Q: What does GLLB-SC give for CsKH6SnO6 in R3 (remark: doubtful)?
A: The hole mass (harmonic mean over directions) is 3.994 m_e.